First-principles data

When YPd (phase not stated) is measured, the formation enthalpy is -190 kJ/mol (298 K, high temperature calorimetry). We ran r2SCAN on B2 YPd and found that its E_f is -0.89 eV/atom. In experiments on Pd2B (orthorhombic, Pnnm), the density is 9.93 g/cm³ (theoretical density from lattice). We ran r2SCAN on Pd2B [P-3m1, trigonal] and found that its ρ is 9.68 g/cm³, its cohesive energy per atom is 4.98 eV/atom and its density of states at the Fermi energy is 0.296 per eV per atom. We ran r2SCAN+rVV10 on the neutral V(Zn) defect in Cd3ZnS4 [P-43m, cubic] and found that its net magnetic moment of the vacancy supercell relative to the pristine supercell is 0.00 μ_B. Experiment gives MgAl2O4 (Fd-3m) a density of 3.55 g/cm³ (spinel) and a cohesive energy of 6.101 eV per atom. We ran r2SCAN+rVV10 on MgAl2O4 spinel and found that its ρ is 3.59 g/cm³, its energy relative to competing phases is -33 meV/atom and its cohesive energy per atom is 6.26 eV/atom. We ran r2SCAN+rVV10 on Rb2Sn3O7 [Pnma, orthorhombic] and found that its G-modulus is 47 GPa and its modulus of elasticity is 122 GPa. When Pb7BeTi12O32 [Cm, monoclinic] is calculated with HSE06+D3, the V/N is 13.2 A^3/atom. When a dilute Mo solute in MoPd16Si15 [Cm] is calculated with r2SCAN (remark: with the Mo on Pd), the dopant solution energy is -0.38 eV, the dopant solution energy at the solubility limit is 1.04 eV, the ΔV per solute atom is 0.7 Å3 and the solute-vacancy binding energy is -0.64 eV. When Pd3S2 [R32, rhombohedral] is calculated with r2SCAN+rVV10, the V/N is 16.9 A^3/atom. When C2N2 [Pbca, orthorhombic] is calculated with r2SCAN, the Fröhlich coupling constant for electrons is 3.10, the Fröhlich polaron binding energy for electrons is 99.7 meV, the Fröhlich polaron mass for electrons is 5.848 m0, the Fröhlich hole–LO-phonon coupling constant α is 3.69, the E_b of the large hole polaron is 119.9 meV and the effective mass of the large hole polaron is 10.414 m0. When Fe4Al3Si [I4/mmm, tetragonal] is calculated with r2SCAN, the V/N is 11.7 A^3/atom. We ran r2SCAN on the (111) Zr4TaAl3 surface [I4/mcm, tetragonal] and found that its work function Φ is 3.91 eV. We ran r2SCAN with independent particles and HSE06's gap, where absorption reaches 1 per μm on Ba2PtO3 [Imm2, orthorhombic] (gap: HSE06, wavelength: 589, thickness: 500) (remark: 0.60 eV above the gap) and found that its photon energy at α = 1 × 10⁴ cm⁻¹ is 2.51 eV.